Task: estimate the rev-vdW-DF2 result for a 2D form of GeTiO$_{3}$ (R-3) (layer count 2).
Answer: cleavage energy 0.19 J/m²

Q: What does DFT-PBEsol give for an In-on-Cr substitution (In$_\text{Cr}$) in Mo$_{3}$CrN$_{4}$ (P-3m1) (site fraction 1/4)?
A: The a is 2.832 angstrom, the unit cell dimension c is 11.12 angstrom, the avg. dopant–NN distance (6 neighbors) is 2.214 angstrom and the relative variation of the volume per atom is 3.038 %.

Task: estimate the DFT-PBEsol result for the (11-20) surface of WC-type NbN (P-6m2) (5.8 Å film) (remark: doubtful: it includes the strain energy of another functional's geometry).
Answer: surface energy σ 3.32 J/m²

Task: estimate the DFT-PBEsol result for the (110) surface of TiVMnCo (P4mm) (8.2 Å film).
Answer: magnetization M 0.00 μ_B/atom

Q: What does DFT-PBEsol give for SnGe3 (P3m1)?
A: The a is 4.160 angstrom and the unit cell dimension c is 20.63 angstrom.

Task: estimate the DFT (LDA) result for Ti$_{2}$N$_{2}$ClBr (Pmm2) (remark: doubtful: it includes the strain energy of another functional's geometry).
Answer: formation energy -1.79 eV/atom

Task: estimate the DFT-PBE result for YSc$_{2}$AlN$_{4}$ (Cmmm).
Answer: crystal density 4.696 g/cm3, mean nearest-neighbour distance 2.216 angstrom, a 6.355 angstrom, b-axis lattice constant 9.126 angstrom, unit cell dimension c 3.193 angstrom and mean separation ⟨d⟩ between scandium and its 6 closest neighbors 2.264 angstrom

Task: estimate the HSE06@PBE result for zinc-blende ZnS (F-43m).
Answer: theoretical minimum vertical band gap 3.412 eV
Experiment gives ZnS (F-43m) a band gap of 3.7 eV (zincblende, 300 K).

Q: What does DFT-PBEsol give for a neutral Ga-on-Au antisite (Ga$_\text{Au}$) in fluorite-type AuGa$_{2}$ (24-atom simulation cell) (remark: doubtful)?
A: The electronic density of states near the Fermi level (within about 0.4 eV) is 0.316 states/eV per atom.

Task: estimate the DFT-PBEsol result for the (1 0 0) facet of LiBiSeTe (Pmn2$_{1}$) (4.5 Å thin film).
Answer: mean nearest-neighbour distance 2.751 angstrom, slab thickness between the outermost nuclei 3.784 angstrom and separation of the closest pair of atoms 2.541 angstrom

Task: estimate the DFT-PBEsol result for the (110) surface of CoNiSi (F-43m) (3.8 Å film) (remark: doubtful: it includes the strain energy of another functional's geometry).
Answer: surface energy σ 2.14 J/m²

Task: estimate the revPBE result for a Zn-on-Co substitution (Zn$_\text{Co}$) in L11 CoPt (R-3m) (dopant: Zn, 25%).
Answer: electronic density of states near the Fermi level (within about 0.4 eV) 1.097 states/eV per atom, spin polarization near E$_{F}$ -57.88 %, total spin magnetic moment of the cell 5.871 μ_B and maximum spin magnetic moment on a single atom 1.781 μ_B

Task: estimate the DFT-PBE result for a neutral Co-on-V antisite in VMoCo2Si2 (P-4m2) (24-atom cell, from the pure elements).
Answer: E$_{f}$ 0.71 eV

Q: What does DFT-r2SCAN give for the (1 1 0) facet of L21 Ni$_{2}$MgSn (8.6 Å thin film)?
A: The WF is 4.13 eV.

Q: What does DFT-PBEsol give for a neutral In interstitial (In$_\text{i}$) in CuPt-ordered InGaAs$_{2}$ (R3m) (28-atom supercell, elemental reference states)?
A: The E$_{f}$ is 2.86 eV.

Task: estimate the DFT-PBE result for a neutral B interstitial in zinc-blende BP (F-43m) (54-atom cell, B-rich).
Answer: E$_{f}$ 5.72 eV